Relaxed structures from a DFT study of the etch step *Ga + *OH + HBr(g) → *Ga-Br + H2O(g) (HBr turning OH into H2O) on hydroxylated β-Ga2O3(010), with 5.8 terminal OH and 5.8 bridging OH per nm²

They can include metastable forms, forms that only their symmetry keeps from distorting, and reference structures, such as a clean host or a free molecule. Many lattices were held, and may come from another functional. Learned potentials proposed many of the starting structures, and made any amorphous part.

A slab (1 Br, 48 Ga, 33 H and 88 O atoms), relaxed in r2SCAN+rVV10 with the first 64 atoms held:
170
Lattice="11.595 0 0 -2.9132 11.8541 0 0 0 27.5" pbc="T T F"
H 0.086 2.013 6
H 5.876 2.017 6.003
H 3.481 5.823 6.08
H 9.279 5.826 6.08
H 0.776 6.104 6.14
H 6.575 6.106 6.142
H 3.143 9.469 6.338
H 8.938 9.467 6.337
O 2.661 6.245 6.365
O 8.458 6.245 6.366
O -0.102 5.953 6.536
O 5.697 5.956 6.537
O 2.764 10.25 6.752
O 8.56 10.249 6.751
O -0.211 1.915 6.909
O 5.583 1.913 6.912
H -0.789 7.461 7.334
H 5.008 7.463 7.335
H 4.661 0.448 7.402
H 10.461 0.448 7.402
H -1.98 11.414 7.382
H 3.818 11.414 7.382
H 4.384 3.201 7.571
H 10.173 3.206 7.567
Ga 0.117 4.928 8.009
Ga 5.914 4.929 8.009
Ga 2.827 6.977 7.999
Ga 8.624 6.977 8
O 1.466 0.061 8.066
O 7.263 0.061 8.067
O -1.32 7.886 8.054
O 4.477 7.888 8.054
O 1.3 11.826 8.139
O 7.098 11.827 8.137
O 1.547 3.789 8.156
O 7.344 3.789 8.156
O 4.306 3.982 8.152
O 10.102 3.982 8.155
O 1.374 8.075 8.207
O 7.172 8.075 8.207
Ga 1.709 9.922 8.244
Ga 7.506 9.922 8.243
Ga 1.116 1.959 8.26
Ga 6.912 1.959 8.261
Ga 2.921 4.041 9.534
Ga 8.717 4.042 9.535
Ga 4.236 1.048 9.645
Ga 10.034 1.049 9.644
O 2.686 2.036 9.598
O 8.483 2.036 9.598
O 0.06 5.902 9.586
O 5.857 5.903 9.587
O 2.857 5.961 9.554
O 8.654 5.961 9.555
Ga -0.029 7.827 9.558
Ga 5.768 7.827 9.558
O 0.17 9.835 9.603
O 5.967 9.835 9.604
Ga -1.381 10.825 9.586
Ga 4.416 10.825 9.586
O 2.834 9.941 9.747
O 8.632 9.941 9.747
O 0.026 1.931 9.768
O 5.823 1.93 9.769
O -1.294 7.889 11.046
O 4.503 7.898 11.038
O 1.545 3.847 11.14
O 7.334 3.856 11.141
O 4.141 3.974 11.081
O 9.942 3.978 11.061
Ga -0.032 4.836 11.08
Ga 5.748 4.845 11.092
Ga 2.9 7.009 11.062
Ga 8.695 7.009 11.069
O 1.324 8.006 11.14
O 7.124 8.021 11.14
O 4.285 0.039 11.193
O 10.065 0.059 11.202
Ga 1.328 1.878 11.226
Ga 7.113 1.879 11.234
Ga 1.554 9.983 11.222
Ga 7.349 10.006 11.219
O -1.398 11.816 11.159
O 4.387 11.819 11.166
Ga 2.983 4.034 12.635
Ga 8.764 4.055 12.577
O 0.039 5.889 12.602
O 5.828 5.91 12.606
O 2.81 5.957 12.57
O 8.592 5.971 12.591
Ga -0.125 7.805 12.573
Ga 5.681 7.831 12.552
Ga 4.354 1.046 12.748
O 2.782 2.048 12.658
O 8.553 2.077 12.68
O 0.106 9.781 12.656
O 5.899 9.816 12.666
Ga -1.461 10.8 12.709
Ga 4.316 10.812 12.722
Ga 10.14 1.082 12.752
O 0.167 1.934 12.755
O 5.951 1.952 12.764
O 2.727 9.891 12.756
O 8.511 9.939 12.753
O 10.032 4.036 14.042
O -1.415 7.849 14.03
O 4.375 7.869 14.016
O 4.2 4.103 14.145
Ga 0.061 4.841 14.116
Ga 2.811 6.942 14.101
Ga 8.589 6.966 14.135
O 1.624 3.888 14.181
O 7.385 3.943 14.224
Ga 5.818 4.924 14.159
O 1.249 7.927 14.192
O 7.041 7.974 14.152
O 1.41 11.825 14.249
O 10.073 0.069 14.294
Ga 1.439 1.882 14.255
Ga 7.199 1.919 14.285
Ga 1.467 9.916 14.253
Ga 7.267 10.002 14.251
O -1.413 11.807 14.258
O 4.362 11.836 14.271
Ga 5.541 7.89 15.471
O 2.862 2.071 15.554
O 8.585 2.177 15.646
Ga 8.943 4.032 15.57
Ga -0.33 7.849 15.556
O 0.065 9.683 15.61
O 5.857 9.709 15.63
O 5.851 1.938 15.694
O 0.075 2.009 15.655
O 0.132 5.93 15.668
O 8.583 5.95 15.694
O 2.782 5.978 15.724
O 5.832 6.042 15.69
Ga 4.264 0.957 15.823
Ga 3.128 3.941 15.766
O 2.793 9.876 15.842
O 8.55 9.908 15.765
Ga -1.382 10.81 15.822
Ga 4.434 10.869 15.844
Ga 10.051 1.096 15.869
H 1.834 5.97 16.01
H 5.703 2.774 16.201
H 0.366 2.532 16.429
H -0.363 5.419 16.381
H 5.403 5.442 16.386
H 9.131 6.443 16.377
H 2.239 10.386 16.515
H 8.027 10.364 16.477
O 4.756 4.075 16.824
H 3.653 7.023 16.78
H 3.56 8.581 16.773
O 10.195 4.162 16.939
O -1.381 7.522 17.047
O 4.189 7.838 16.972
O 10.303 0.003 17.294
O 1.584 11.742 17.274
H -1.744 8.312 17.461
O -1.162 11.517 17.463
O 4.638 11.611 17.467
H 0.705 11.6 17.678
H 6.524 11.719 17.72
H 0.966 0.127 17.781
H 6.747 0.207 17.756
Br 1.75 3.941 17.836
H 4.505 4.004 17.754
H 9.894 4.314 17.839

A slab (1 Br, 48 Ga, 33 H and 88 O atoms), relaxed in r2SCAN+rVV10 with the first 64 atoms held:
170
Lattice="11.595 0 0 -2.9132 11.8541 0 0 0 27.5" pbc="T T F"
H 0.086 2.013 6
H 5.876 2.017 6.003
H 3.481 5.823 6.08
H 9.279 5.826 6.08
H 0.776 6.104 6.14
H 6.575 6.106 6.142
H 3.143 9.469 6.338
H 8.938 9.467 6.337
O 2.661 6.245 6.365
O 8.458 6.245 6.366
O -0.102 5.953 6.536
O 5.697 5.956 6.537
O 2.764 10.25 6.752
O 8.56 10.249 6.751
O -0.211 1.915 6.909
O 5.583 1.913 6.912
H -0.789 7.461 7.334
H 5.008 7.463 7.335
H 4.661 0.448 7.402
H 10.461 0.448 7.402
H -1.98 11.414 7.382
H 3.818 11.414 7.382
H 4.384 3.201 7.571
H 10.173 3.206 7.567
Ga 0.117 4.928 8.009
Ga 5.914 4.929 8.009
Ga 2.827 6.977 7.999
Ga 8.624 6.977 8
O 1.466 0.061 8.066
O 7.263 0.061 8.067
O -1.32 7.886 8.054
O 4.477 7.888 8.054
O 1.3 11.826 8.139
O 7.098 11.827 8.137
O 1.547 3.789 8.156
O 7.344 3.789 8.156
O 4.306 3.982 8.152
O 10.102 3.982 8.155
O 1.374 8.075 8.207
O 7.172 8.075 8.207
Ga 1.709 9.922 8.244
Ga 7.506 9.922 8.243
Ga 1.116 1.959 8.26
Ga 6.912 1.959 8.261
Ga 2.921 4.041 9.534
Ga 8.717 4.042 9.535
Ga 4.236 1.048 9.645
Ga 10.034 1.049 9.644
O 2.686 2.036 9.598
O 8.483 2.036 9.598
O 0.06 5.902 9.586
O 5.857 5.903 9.587
O 2.857 5.961 9.554
O 8.654 5.961 9.555
Ga -0.029 7.827 9.558
Ga 5.768 7.827 9.558
O 0.17 9.835 9.603
O 5.967 9.835 9.604
Ga -1.381 10.825 9.586
Ga 4.416 10.825 9.586
O 2.834 9.941 9.747
O 8.632 9.941 9.747
O 0.026 1.931 9.768
O 5.823 1.93 9.769
O -1.292 7.887 11.05
O 4.501 7.89 11.049
O 1.547 3.85 11.135
O 7.338 3.852 11.142
O 4.15 3.974 11.057
O 9.946 3.968 11.057
Ga -0.037 4.835 11.076
Ga 5.758 4.845 11.085
Ga 2.895 7.001 11.076
Ga 8.696 7.006 11.078
O 1.326 8.013 11.143
O 7.123 8.013 11.145
O 4.28 0.047 11.198
O 10.068 0.05 11.194
Ga 1.331 1.872 11.226
Ga 7.119 1.875 11.231
Ga 1.554 9.99 11.221
Ga 7.347 9.994 11.215
O -1.402 11.814 11.161
O 4.397 11.818 11.165
Ga 2.982 4.038 12.58
Ga 8.779 4.044 12.58
O 0.052 5.896 12.585
O 5.842 5.912 12.596
O 2.83 5.965 12.602
O 8.613 5.958 12.599
Ga -0.124 7.815 12.583
Ga 5.668 7.827 12.573
Ga 10.145 1.08 12.735
O 0.169 1.932 12.749
O 2.774 2.05 12.666
O 8.56 2.07 12.681
O 0.097 9.801 12.66
O 5.894 9.8 12.658
O 8.511 9.928 12.75
Ga -1.473 10.814 12.721
Ga 4.321 10.82 12.726
Ga 4.351 1.056 12.756
O 5.964 1.93 12.763
O 2.716 9.926 12.757
O 4.293 3.999 14.019
O 10.081 4.013 14.03
O -1.407 7.847 14.045
Ga 0.091 4.885 14.112
Ga 5.864 4.917 14.135
Ga 2.799 6.975 14.143
O 4.395 7.859 14.077
O 1.633 3.877 14.169
O 7.424 3.93 14.207
Ga 8.62 6.935 14.159
O 1.235 7.943 14.168
O 7.061 7.932 14.181
Ga 1.437 9.951 14.245
Ga 7.265 9.979 14.236
O 4.275 0.023 14.284
O 10.061 0.048 14.258
Ga 1.408 1.887 14.273
Ga 7.191 1.918 14.287
O -1.437 11.819 14.279
O 4.351 11.838 14.288
Ga 3.221 3.96 15.548
Ga 5.592 7.855 15.519
Ga 9.007 4.002 15.559
O 2.863 5.85 15.613
O 0.122 5.948 15.642
Ga -0.298 7.842 15.575
O 0.048 9.687 15.619
O 5.857 9.713 15.558
O 0.021 1.964 15.672
O 5.805 1.976 15.682
O 2.784 2.137 15.658
O 8.56 2.166 15.675
O 8.624 5.891 15.719
O 5.819 5.968 15.693
O 2.755 9.81 15.722
Ga 10.002 1.028 15.837
O 8.533 9.906 15.767
Ga -1.401 10.8 15.841
Ga 4.374 10.776 15.803
Ga 4.21 0.994 15.877
H -0.036 2.743 16.26
H 5.803 2.704 16.328
H 5.307 5.415 16.363
H -0.324 5.456 16.378
H 9.16 6.421 16.398
H 2.621 6.185 16.529
H 2.23 10.167 16.478
H 7.995 10.347 16.475
O 10.351 4.038 16.892
O 4.508 4.078 16.928
O -1.411 7.495 17.026
O 1.589 11.784 17.312
O 7.287 11.816 17.288
O 5.021 7.983 17.402
H -1.745 8.26 17.503
O 4.552 11.259 17.539
O -1.193 11.557 17.46
H 4.938 8.902 17.714
H 0.73 11.625 17.744
H 6.411 11.643 17.681
H 0.923 0.161 17.755
H 10.078 4.069 17.814
H 4.124 4.411 17.755
H 4.239 7.452 17.81
H 3.727 11.632 17.882
Br 2.618 6.52 18.56

A slab (1 Br, 48 Ga, 33 H and 88 O atoms), relaxed in r2SCAN+rVV10 with the first 64 atoms held:
170
Lattice="11.595 0 0 -2.9132 11.8541 0 0 0 27.5" pbc="T T F"
H 0.086 2.013 6
H 5.876 2.017 6.003
H 3.481 5.823 6.08
H 9.279 5.826 6.08
H 0.776 6.104 6.14
H 6.575 6.106 6.142
H 3.143 9.469 6.338
H 8.938 9.467 6.337
O 2.661 6.245 6.365
O 8.458 6.245 6.366
O -0.102 5.953 6.536
O 5.697 5.956 6.537
O 2.764 10.25 6.752
O 8.56 10.249 6.751
O -0.211 1.915 6.909
O 5.583 1.913 6.912
H -0.789 7.461 7.334
H 5.008 7.463 7.335
H 4.661 0.448 7.402
H 10.461 0.448 7.402
H -1.98 11.414 7.382
H 3.818 11.414 7.382
H 4.384 3.201 7.571
H 10.173 3.206 7.567
Ga 0.117 4.928 8.009
Ga 5.914 4.929 8.009
Ga 2.827 6.977 7.999
Ga 8.624 6.977 8
O 1.466 0.061 8.066
O 7.263 0.061 8.067
O -1.32 7.886 8.054
O 4.477 7.888 8.054
O 1.3 11.826 8.139
O 7.098 11.827 8.137
O 1.547 3.789 8.156
O 7.344 3.789 8.156
O 4.306 3.982 8.152
O 10.102 3.982 8.155
O 1.374 8.075 8.207
O 7.172 8.075 8.207
Ga 1.709 9.922 8.244
Ga 7.506 9.922 8.243
Ga 1.116 1.959 8.26
Ga 6.912 1.959 8.261
Ga 2.921 4.041 9.534
Ga 8.717 4.042 9.535
Ga 4.236 1.048 9.645
Ga 10.034 1.049 9.644
O 2.686 2.036 9.598
O 8.483 2.036 9.598
O 0.06 5.902 9.586
O 5.857 5.903 9.587
O 2.857 5.961 9.554
O 8.654 5.961 9.555
Ga -0.029 7.827 9.558
Ga 5.768 7.827 9.558
O 0.17 9.835 9.603
O 5.967 9.835 9.604
Ga -1.381 10.825 9.586
Ga 4.416 10.825 9.586
O 2.834 9.941 9.747
O 8.632 9.941 9.747
O 0.026 1.931 9.768
O 5.823 1.93 9.769
O -1.292 7.887 11.048
O 1.552 3.851 11.144
O 7.336 3.857 11.141
O 4.148 3.975 11.079
O 9.944 3.976 11.059
Ga -0.031 4.834 11.077
Ga 5.754 4.851 11.09
Ga 2.903 6.993 11.084
Ga 8.697 7.004 11.078
O 4.509 7.885 11.05
O 1.327 7.999 11.139
O 7.125 8.015 11.147
O 4.284 0.041 11.192
O 10.07 0.055 11.198
Ga 1.331 1.879 11.224
Ga 7.117 1.881 11.225
Ga 1.552 9.979 11.213
Ga 7.351 9.997 11.221
O -1.395 11.818 11.158
O 4.387 11.825 11.156
Ga 3 4.039 12.629
Ga 8.771 4.057 12.578
O 0.038 5.884 12.594
O 5.825 5.9 12.611
O 2.828 5.96 12.614
O 8.599 5.972 12.608
Ga -0.121 7.801 12.577
Ga 5.683 7.829 12.582
O 0.108 9.788 12.648
Ga 4.351 1.053 12.739
Ga 10.151 1.077 12.744
O 2.778 2.052 12.658
O 8.56 2.067 12.662
O 5.905 9.819 12.658
O 2.724 9.9 12.738
Ga -1.463 10.799 12.707
Ga 4.321 10.804 12.7
O 0.177 1.933 12.757
O 5.948 1.961 12.767
O 8.511 9.942 12.756
O 10.05 3.993 14.034
O -1.406 7.861 14.036
O 4.4 7.907 14.038
Ga 0.053 4.863 14.12
Ga 5.814 4.882 14.14
Ga 7.226 1.914 14.238
O 1.622 3.898 14.195
O 7.398 3.917 14.203
O 4.224 4.008 14.153
Ga 2.834 6.972 14.151
Ga 8.594 6.98 14.153
O 1.251 7.927 14.169
O 7.047 7.991 14.179
Ga 1.458 9.918 14.226
O 1.412 11.843 14.245
O 4.366 11.836 14.24
O 10.086 0.069 14.286
Ga 1.447 1.869 14.252
Ga 7.258 9.996 14.254
O -1.402 11.802 14.261
O 2.878 2.094 15.556
O 8.568 2.155 15.633
Ga 8.963 4.018 15.563
O 0.109 5.937 15.634
O 5.948 6.008 15.622
Ga -0.287 7.833 15.556
Ga 5.52 7.896 15.551
O 0.072 9.685 15.608
O 5.857 9.747 15.642
O 0.093 1.971 15.671
Ga 2.993 4.007 15.692
O 8.642 5.931 15.695
O 2.96 5.953 15.693
Ga 4.254 0.95 15.823
O 5.912 1.926 15.833
O 2.768 9.843 15.755
O 8.543 9.916 15.776
Ga -1.383 10.795 15.822
Ga 4.384 10.818 15.787
Ga 10.048 1.092 15.854
H 0.337 2.54 16.428
H -0.285 5.444 16.393
H 5.566 5.591 16.411
H 9.193 6.428 16.374
H 3.425 6.47 16.413
H 6.501 1.443 16.477
H 2.205 10.238 16.465
H 8.011 10.346 16.491
H 5.313 3.196 16.646
O 4.749 3.97 16.95
O 10.183 4.04 16.961
O -1.355 7.524 17.048
O 4.529 7.536 17.089
O 7.253 0.023 17.281
O 10.222 0.02 17.307
O 1.54 11.787 17.317
H -1.73 8.311 17.455
H 4.153 8.296 17.541
O -1.163 11.518 17.461
H 0.642 11.649 17.686
H 6.448 11.77 17.739
H 1 0.194 17.757
H 4.356 3.771 17.816
Br 1.794 3.943 17.846
H 9.864 4.26 17.841
H 3.505 11.722 17.756

A slab (1 Br, 48 Ga, 31 H and 87 O atoms), relaxed in r2SCAN+rVV10 with the first 64 atoms held:
167
Lattice="11.595 0 0 -2.9132 11.8541 0 0 0 27.5" pbc="T T F"
H 0.086 2.013 6
H 5.876 2.017 6.003
H 3.481 5.823 6.08
H 9.279 5.826 6.08
H 0.776 6.104 6.14
H 6.575 6.106 6.142
H 3.143 9.469 6.338
H 8.938 9.467 6.337
O 2.661 6.245 6.365
O 8.458 6.245 6.366
O -0.102 5.953 6.536
O 5.697 5.956 6.537
O 2.764 10.25 6.752
O 8.56 10.249 6.751
O -0.211 1.915 6.909
O 5.583 1.913 6.912
H -0.789 7.461 7.334
H 5.008 7.463 7.335
H 4.661 0.448 7.402
H 10.461 0.448 7.402
H -1.98 11.414 7.382
H 3.818 11.414 7.382
H 4.384 3.201 7.571
H 10.173 3.206 7.567
Ga 0.117 4.928 8.009
Ga 5.914 4.929 8.009
Ga 2.827 6.977 7.999
Ga 8.624 6.977 8
O 1.466 0.061 8.066
O 7.263 0.061 8.067
O -1.32 7.886 8.054
O 4.477 7.888 8.054
O 1.3 11.826 8.139
O 7.098 11.827 8.137
O 1.547 3.789 8.156
O 7.344 3.789 8.156
O 4.306 3.982 8.152
O 10.102 3.982 8.155
O 1.374 8.075 8.207
O 7.172 8.075 8.207
Ga 1.709 9.922 8.244
Ga 7.506 9.922 8.243
Ga 1.116 1.959 8.26
Ga 6.912 1.959 8.261
Ga 2.921 4.041 9.534
Ga 8.717 4.042 9.535
Ga 4.236 1.048 9.645
Ga 10.034 1.049 9.644
O 2.686 2.036 9.598
O 8.483 2.036 9.598
O 0.06 5.902 9.586
O 5.857 5.903 9.587
O 2.857 5.961 9.554
O 8.654 5.961 9.555
Ga -0.029 7.827 9.558
Ga 5.768 7.827 9.558
O 0.17 9.835 9.603
O 5.967 9.835 9.604
Ga -1.381 10.825 9.586
Ga 4.416 10.825 9.586
O 2.834 9.941 9.747
O 8.632 9.941 9.747
O 0.026 1.931 9.768
O 5.823 1.93 9.769
O -1.292 7.892 11.045
O 1.549 3.852 11.142
O 7.341 3.852 11.136
O 4.151 3.977 11.067
O 9.947 3.97 11.055
Ga -0.035 4.836 11.075
Ga 5.762 4.849 11.089
Ga 2.897 6.997 11.081
Ga 8.699 7.005 11.078
O 4.508 7.878 11.053
O 1.328 8.011 11.142
O 7.124 8.007 11.146
O 4.276 0.05 11.196
O 10.074 0.047 11.194
Ga 1.33 1.875 11.225
Ga 7.121 1.874 11.224
Ga 1.552 9.991 11.217
Ga 7.348 9.988 11.221
O -1.403 11.817 11.162
O 4.394 11.817 11.161
Ga 2.992 4.041 12.596
Ga 8.777 4.047 12.574
O 0.047 5.902 12.579
O 5.837 5.888 12.618
O 2.823 5.96 12.611
O 8.613 5.965 12.603
Ga -0.125 7.822 12.577
Ga 5.677 7.813 12.585
Ga 4.349 1.063 12.746
Ga 10.154 1.068 12.739
O 2.772 2.066 12.667
O 8.568 2.057 12.666
O 0.096 9.807 12.655
O 5.9 9.795 12.657
O 2.711 9.928 12.749
Ga -1.479 10.812 12.721
Ga 4.326 10.803 12.716
O 0.174 1.938 12.754
O 5.959 1.948 12.757
O 8.508 9.926 12.757
O 10.09 3.996 14.017
O -1.417 7.856 14.034
O 4.391 7.871 14.048
O 4.273 3.994 14.091
Ga 0.075 4.899 14.107
Ga 5.87 4.864 14.147
Ga 2.801 6.985 14.145
Ga 7.22 1.885 14.247
O 1.632 3.912 14.209
O 7.449 3.913 14.175
Ga 8.598 6.957 14.157
O 1.231 7.949 14.162
O 7.041 7.949 14.191
Ga 1.439 9.971 14.237
O 4.276 0.046 14.277
O 10.079 0.04 14.266
Ga 1.415 1.885 14.27
Ga 7.254 9.968 14.253
O -1.439 11.82 14.277
O 4.384 11.814 14.264
Ga 9.005 3.995 15.537
O 2.802 2.138 15.618
Ga 3.131 4.002 15.587
O 0.11 5.956 15.638
Ga -0.299 7.854 15.551
Ga 5.506 7.875 15.555
O 0.051 9.699 15.613
O 5.862 9.723 15.621
O 0.035 1.961 15.679
O 5.885 2 15.703
O 8.573 2.161 15.66
O 2.864 5.924 15.678
O 8.657 5.89 15.703
O 5.921 5.957 15.662
O 2.74 9.869 15.716
Ga 10.012 1.025 15.84
O 8.544 9.901 15.776
Ga -1.394 10.814 15.843
Ga 4.376 10.786 15.827
Ga 4.257 1.045 15.86
H -0.04 2.752 16.248
H -0.342 5.464 16.368
H 5.494 5.543 16.438
H 3.345 6.425 16.399
H 9.195 6.407 16.383
H 6.428 1.806 16.489
H 2.202 10.206 16.467
H 8.001 10.316 16.49
O 10.346 4.039 16.883
O -1.378 7.518 17.036
O 4.346 7.678 16.997
O 1.555 11.84 17.316
O 4.425 11.777 17.347
O 7.282 11.841 17.313
H -1.771 8.3 17.435
O -1.211 11.55 17.477
H 0.677 11.723 17.727
H 6.406 11.716 17.717
H 0.907 0.168 17.753
H 10.059 3.998 17.8
Br 4.171 4.054 17.756
H 3.553 11.755 17.773
H 4.723 7.638 17.88

A slab (1 Br, 48 Ga, 31 H and 87 O atoms), relaxed in r2SCAN+rVV10 with the first 64 atoms held:
167
Lattice="11.595 0 0 -2.9132 11.8541 0 0 0 27.5" pbc="T T F"
H 0.086 2.013 6
H 5.876 2.017 6.003
H 3.481 5.823 6.08
H 9.279 5.826 6.08
H 0.776 6.104 6.14
H 6.575 6.106 6.142
H 3.143 9.469 6.338
H 8.938 9.467 6.337
O 2.661 6.245 6.365
O 8.458 6.245 6.366
O -0.102 5.953 6.536
O 5.697 5.956 6.537
O 2.764 10.25 6.752
O 8.56 10.249 6.751
O -0.211 1.915 6.909
O 5.583 1.913 6.912
H -0.789 7.461 7.334
H 5.008 7.463 7.335
H 4.661 0.448 7.402
H 10.461 0.448 7.402
H -1.98 11.414 7.382
H 3.818 11.414 7.382
H 4.384 3.201 7.571
H 10.173 3.206 7.567
Ga 0.117 4.928 8.009
Ga 5.914 4.929 8.009
Ga 2.827 6.977 7.999
Ga 8.624 6.977 8
O 1.466 0.061 8.066
O 7.263 0.061 8.067
O -1.32 7.886 8.054
O 4.477 7.888 8.054
O 1.3 11.826 8.139
O 7.098 11.827 8.137
O 1.547 3.789 8.156
O 7.344 3.789 8.156
O 4.306 3.982 8.152
O 10.102 3.982 8.155
O 1.374 8.075 8.207
O 7.172 8.075 8.207
Ga 1.709 9.922 8.244
Ga 7.506 9.922 8.243
Ga 1.116 1.959 8.26
Ga 6.912 1.959 8.261
Ga 2.921 4.041 9.534
Ga 8.717 4.042 9.535
Ga 4.236 1.048 9.645
Ga 10.034 1.049 9.644
O 2.686 2.036 9.598
O 8.483 2.036 9.598
O 0.06 5.902 9.586
O 5.857 5.903 9.587
O 2.857 5.961 9.554
O 8.654 5.961 9.555
Ga -0.029 7.827 9.558
Ga 5.768 7.827 9.558
O 0.17 9.835 9.603
O 5.967 9.835 9.604
Ga -1.381 10.825 9.586
Ga 4.416 10.825 9.586
O 2.834 9.941 9.747
O 8.632 9.941 9.747
O 0.026 1.931 9.768
O 5.823 1.93 9.769
O -1.292 7.893 11.046
O 1.548 3.851 11.143
O 7.341 3.853 11.136
O 4.151 3.976 11.067
O 9.947 3.972 11.055
Ga -0.035 4.837 11.075
Ga 5.761 4.849 11.09
Ga 2.899 6.996 11.082
Ga 8.7 7.006 11.078
O 4.508 7.879 11.051
O 1.329 8.011 11.143
O 7.124 8.008 11.146
O 4.277 0.048 11.195
O 10.073 0.048 11.194
Ga 1.33 1.874 11.225
Ga 7.12 1.875 11.223
Ga 1.551 9.989 11.219
Ga 7.35 9.989 11.222
O -1.402 11.816 11.162
O 4.394 11.818 11.159
Ga 2.991 4.038 12.596
Ga 8.777 4.05 12.573
O 0.049 5.903 12.581
O 5.837 5.888 12.619
O 2.821 5.956 12.61
O 8.613 5.968 12.604
Ga -0.124 7.822 12.579
Ga 5.679 7.813 12.583
Ga 4.349 1.058 12.748
Ga 10.152 1.066 12.741
O 2.772 2.061 12.666
O 8.568 2.06 12.665
O 0.099 9.805 12.659
O 5.902 9.798 12.657
Ga -1.477 10.809 12.721
Ga 4.326 10.8 12.709
O 0.171 1.935 12.754
O 5.955 1.951 12.753
O 2.711 9.929 12.755
O 8.508 9.929 12.76
O 10.089 3.997 14.017
O -1.417 7.856 14.035
O 4.388 7.874 14.033
O 4.27 3.989 14.087
Ga 0.076 4.898 14.108
Ga 2.806 6.974 14.147
Ga 7.221 1.895 14.238
O 1.632 3.909 14.207
O 7.446 3.917 14.175
Ga 5.863 4.865 14.15
Ga 8.594 6.959 14.158
O 1.239 7.948 14.171
O 7.04 7.955 14.192
Ga 1.448 9.963 14.25
O 4.381 11.825 14.249
O 4.285 0.04 14.282
O 10.073 0.041 14.271
Ga 1.412 1.884 14.268
Ga 7.253 9.968 14.257
O -1.438 11.818 14.276
Ga 9.005 4 15.538
O 2.796 2.132 15.613
Ga 3.136 3.996 15.591
O 0.11 5.953 15.639
Ga -0.301 7.85 15.553
Ga 5.496 7.877 15.553
O 0.052 9.696 15.615
O 5.846 9.725 15.622
O 0.034 1.963 15.678
O 5.879 2.005 15.687
O 8.568 2.165 15.662
O 2.866 5.916 15.682
O 8.653 5.891 15.704
O 5.909 5.966 15.655
Ga 10.011 1.031 15.844
O 2.747 9.879 15.763
O 8.54 9.907 15.782
Ga -1.394 10.812 15.841
Ga 4.383 10.82 15.812
Ga 4.253 1.05 15.858
H -0.034 2.753 16.251
H -0.346 5.459 16.365
H 3.369 6.418 16.391
H 9.192 6.412 16.383
H 6.413 1.883 16.491
H 5.536 5.562 16.463
H 2.201 10.311 16.469
H 8 10.331 16.496
O 10.346 4.04 16.883
O -1.387 7.514 17.032
O 4.439 7.545 17.041
O 1.574 11.824 17.299
O 7.293 11.839 17.309
H -1.8 8.292 17.422
O 4.448 11.75 17.367
H 4.05 8.319 17.459
O -1.181 11.556 17.468
Br 4.187 4.008 17.744
H 0.699 11.699 17.715
H 6.424 11.709 17.725
H 0.95 0.191 17.754
H 10.057 4.029 17.801
H 3.564 11.787 17.766
